Formula & Symmetry & Method & Remark & Result \\
\hline
Lu2Ta2O7 & Fd-3m, cubic & r2SCAN & - & L* value 38; a* (CIELAB colour) 31; CIELAB b* 10; C* (CIELAB color) 33 \\
Mg2CdPuO6 & R3, rhombohedral & r2SCAN & - & VB effective density of states at 300 K 8.1e+20 cm^-3; ΔE to next VB (same spin) 0.71 eV; E_VBM − E_VBM(opposite spin) 0.94 eV \\
YIr2Al2 & P4/nmm, tetragonal & r2SCAN & - & unscreened Drude plasma frequency ħω_p 4.18 eV; lowest of the three principal unscreened plasma energies 3.68 eV; lowest volume plasmon energy Ep 18.13 eV; solar absorptance αs (opaque) 43 %; visible light transmittance of a 10 nm film 22 %; hyperbolic bandwidth 0.00 eV \\
alpha-ThSi2-type YbSi2 & - & r2SCAN & - & E_f -0.6 eV per atom \\
LaRuGeO & P4/nmm & r2SCAN+rVV10 & - & average volume per atom 18 Å³ per atom \\
MgZn4Bi & F-43m & r2SCAN & - & unscreened Drude plasma frequency ħω_p 7.48 eV; lowest volume plasmon energy Ep 12.35 eV; localised surface plasmon Q factor (−ε1/ε2) for 633 nm light 1.4; solar absorptance αs (opaque) 15 %; visible light transmittance of a 10 nm film 11 %; absorptive part ε2 of the interband dielectric function averaged from 800 to 2500 nm 101 \\
Ba3Ag8Zn3 & Immm, orthorhombic & r2SCAN & - & hyperbolic bandwidth 0.00 eV; absorptive part ε2 of the interband dielectric function averaged from 800 to 2500 nm 42 \\
CaRhPd & Imma, orthorhombic & r2SCAN & - & Ca-3d N(EF) per eV per Ca atom 0.11; Rh-4d N(EF) per eV per Rh atom 1.06; Pd-4d N(EF) per eV per Pd atom 0.41 \\
GdOF & P4/nmm, tetragonal & r2SCAN & - & average QTAIM atomic volume of Gd 14.4 Å3; average QTAIM atomic volume of O 13.8 Å3; average QTAIM atomic volume of F 13.9 Å3 \\
Ag2CuBr4 & I-42m, tetragonal & r2SCAN+rVV10 shifted to the HSE06 gap & - & refractive index for 589 nm light polarised normal to the c axis 1.88; n (E ∥ c, λ = 589 nm) 1.82 \\
UAsSe & P4/nmm, tetragonal & r2SCAN & - & mean Bader charge on uranium atoms 1.77 e; mean Bader charge on arsenic atoms -0.62 e; mean Bader charge on selenium atoms -1.15 e \\
RbTlBe2F8 & C2/m & HSE06 & - & calculated direct band gap 5.34 eV; calculated band gap including spin-orbit coupling 5.29 eV; calculated Eg^dir (with SOC) 5.35 eV \\
ordered Sr0.375Ca0.625 & Cmmm, orthorhombic & r2SCAN & - & net magnetization 0.022 T; spin polarization at the Fermi level -7 % \\
TiTaFeIr & F-43m & r2SCAN & - & Ir 5d electron count per atom (filled states) 7.8; centre of gravity of the occupied Ir 5d states with respect to the Fermi energy -4.35 eV \\
ScRhPd2 & P4/mmm & r2SCAN & - & average volume per atom 15 Å³ per atom \\
Sr2Si2O5(OH)2·H2O & Fdd2, orthorhombic & r2SCAN & - & me* (DOS) 0.46 m0; NC (300 K) 7.9e+18 cm^-3; gap to the next-higher conduction band 1.67 eV; effective mass of a hole (m*h) 7.8 m0; hole density-of-states effective mass 6.0 m0; VB effective density of states at 300 K 3.7e+20 cm^-3 \\
La4AlSnO & Cmcm & r2SCAN & - & Sn 5s electron count per atom (filled states) 1.4; centre of gravity of the occupied Sn 5s states with respect to the Fermi energy -7.01 eV; Sn 5p electron count per atom (filled states) 3.1; centre of gravity of the occupied Sn 5p states with respect to the Fermi energy -1.62 eV; O 2p electron count per atom (filled states) 4.7; centre of gravity of the occupied O 2p states with respect to the Fermi energy -5.28 eV \\
La2Pt3Zn4Ga & P-4m2, tetragonal & r2SCAN & metallic, and in good metals electrons carry most of the heat & Pugh's ratio B/G 5.40; speed of longitudinal sound waves 3.62 km s⁻¹; vt 1.40 km s⁻¹; average speed of sound 1.58 km s⁻¹; Debye temperature TD 176 K; glass limit of κ_lat 0.50 W m⁻¹ K⁻¹ \\
FeNi & P-3m1, trigonal & r2SCAN & - & Ni–Ni nearest-neighbor distance 2.49 Å; Fe–Ni nearest-neighbor distance 2.50 Å \\
La2Ag3In5 & Cmc21, orthorhombic & r2SCAN & - & In 5s electron count per atom (filled states) 1.2; centre of gravity of the occupied In 5s states with respect to the Fermi energy -5.59 eV; In 5p electron count per atom (filled states) 2.1; centre of gravity of the occupied In 5p states with respect to the Fermi energy -2.58 eV \\
Mg5ZrPd4 & P4/mmm, tetragonal & r2SCAN & - & slope of ln(magnetic moment) vs. ln(volume) 1.95; bulk modulus 90.5 GPa \\
CoNi2InC & P4/mmm & r2SCAN & - & principal component of the electric field gradient at the carbon site -0.50 ×10²¹ V/m²; C quadrupolar asymmetry parameter ηQ 0.00 \\
Rb2Li2ThO4 & C2/m, monoclinic & r2SCAN & - & hole mass 11° off the bc-plane normal 4.1 m0; b-axis hole effective mass 5.2 m0; effective mass of holes at 11° to the c-axis 14 m0 \\
KYTeSe & R3m, rhombohedral & r2SCAN+rVV10 shifted to the HSE06 gap & - & zero-frequency electronic refractive index 2.39; optical permittivity ε_opt 5.69; 589 nm refractive index 2.60; long-wavelength Δn 0.143; birefringence at a wavelength of 589 nm 0.241; direct absorption onset at α = 1 μm⁻¹ 3.05 eV \\
CsW3Cl9 & P-3, trigonal & r2SCAN+U+rVV10 shifted to the HSE06 gap & - & calculated E_onset − Eg 0.15 eV; direct absorption onset at α = 10 μm⁻¹ 2.26 eV; linear absorption coefficient (direct transitions, 589 nm) 5.4 per μm; ideal solar conversion efficiency of a 0.5 micron thick PV cell without phonon-assisted absorption 27.4 % \\
AgAu5 & Amm2, orthorhombic & r2SCAN & - & Fermi-level DOS including spin-orbit effects 0.27 per eV per atom \\
EuIr2Si2 & I4/mmm, tetragonal & r2SCAN & - & slope of ln(magnetic moment) vs. ln(volume) 0.05; bulk modulus 140 GPa \\
CuMg3O4 & Cmmm, orthorhombic & r2SCAN & - & density ρ 4.44 g/cc \\
PtAl8 & I4/mmm & r2SCAN & - & ε2 at 0.5 eV excluding the intraband (Drude) term 181; ε2 at 0.75 eV excluding the intraband (Drude) term 91; ε2 at 1 eV excluding the intraband (Drude) term 57; ε2 at 1.25 eV excluding the intraband (Drude) term 49; ε2 at 1.5 eV excluding the intraband (Drude) term 43; ε2 at 2 eV excluding the intraband (Drude) term 25 \\
cubic spinel Zn2GeO4 & Fd-3m & r2SCAN & - & principal component of the electric field gradient at the zinc site 3.26 ×10²¹ V/m²; Zn quadrupolar asymmetry parameter ηQ 0.00; absolute value of eQV_zz/h at the zinc nucleus 9.60 MHz; highest zero-field quadrupole resonance frequency of the Zn nuclei 2.88 MHz; principal component of the electric field gradient at the germanium site 0.00 ×10²¹ V/m²; principal component of the electric field gradient at the oxygen site 11.0 ×10²¹ V/m² \\
Ni6GaSi & P4/mmm & r2SCAN & - & mean Bader charge on nickel atoms -0.15 e; mean Bader charge on gallium atoms 0.46 e; mean Bader charge on silicon atoms 0.47 e \\
Mg3NiGa3 & C2/m, monoclinic & r2SCAN & - & E_f -0.2 eV per atom \\